We ran transition-state theory on rev-vdW-DF2//r²SCAN+rVV10 on the reaction MoF6 → MoF5* + F* (opening one of the surface's Si-O bonds) on methyl-terminated amorphous SiO₂ with residual OH (2.8 Si-CH₃ and 1.4 OH per nm²), a model of SiOCH (at a gas pressure of 10 Pa, in a 1.45 nm² simulation cell) (remark: this method missed its lab check on sticking probabilities; one patch of a glass that a learned potential made; the product can fall back, so it assumes a further step that takes 1 s; the slab may have a lower form; with estimated vibrations) and found that its log10 of the site-normalised net rate (s⁻¹) at 150 °C, parallel reactions not considered is -10.2, its log10 of the site-normalised net rate (s⁻¹) at 250 °C, parallel reactions not considered is -10.4, its log10 of the site-normalised net rate (s⁻¹) at 350 °C, parallel reactions not considered is -10.9 and its log10 of the site-normalised net rate (s⁻¹) at 450 °C, parallel reactions not considered is -11.3. When the reaction [C5H7O2]* + Mo(PhEt)2 → [C5H7O2]Mo(PhEt)* + PhEt (Mo(PhEt)2 = bis(ethylbenzene)molybdenum) at a full inhibitor layer of acetylacetone (enol) (bound by Hacac + NH2* → C5H7O2* + NH3; 3.4 per nm²), less one molecule per cell, on amorphous Si₃N₄ with 4.3×10¹⁴ cm⁻² NH₂ and 4.3×10¹⁴ cm⁻² NH (at a gas pressure of 10 Pa, in a 1.16 nm² simulation cell) is calculated with transition-state theory on rev-vdW-DF2//r²SCAN+rVV10 (remark: not checked against measurements; crowded by its periodic images; from a constrained structure, not a true saddle; its edge-sharing tetrahedra may be unusually reactive; one patch of a glass that a learned potential made; the slab has a lower form; the top may be a constrained point on the way into the layer; with estimated vibrations), the log10 of the site-normalised net rate (s⁻¹) at 150 °C, parallel reactions not considered is -10.3, the log10 of the site-normalised net rate (s⁻¹) at 250 °C, parallel reactions not considered is -8.9 and the log10 of the site-normalised net rate (s⁻¹) at 350 °C, parallel reactions not considered is -7.9.